Within r²SCAN with HSE06 band edges, chalcopyrite silver aluminum diselenide is found to have a Fermi-level limit for hole doping measured upward from the top of the valence band of -0.17 eV and an n-type doping limit (E_CBM − EF) of 0.80 eV.
The point defect Hᵢ in W₃Te₂Se₄ [P6̄m2] (in the growth regime where the defect forms most readily) was studied in r²SCAN+rVV10 with HSE06 band edges, where its formation energy (charge +1, Fermi level at VBM) equals 0.28 eV and its formation energy (charge 0, Fermi level at VBM) equals 1.32 eV.
Within DFT-r2SCAN, the (100) surface of ErPdP [Pnma] (Er-terminated, with Pd beneath) is found to have a work function of 2.73 eV.
The point defect N_O in natrotantite (Na₂Ta₄O₁₁) (18e Wyckoff site, (x, y, z) = (0.75, 0, 0.25)) was studied in DFT-HSE06 (remark: further charges may be stable), where its charge-state transition level (3+/2+) referenced to the VBM equals 1.29 eV, its charge-state transition level (3+/2+) under the CBM equals 3.72 eV, its charge-state transition level (2+/+) referenced to the VBM equals 2.20 eV, its charge-state transition level (2+/+) under the CBM equals 2.81 eV, its charge-state transition level (+/-) referenced to the VBM equals 2.29 eV and its charge-state transition level (+/-) under the CBM equals 2.72 eV.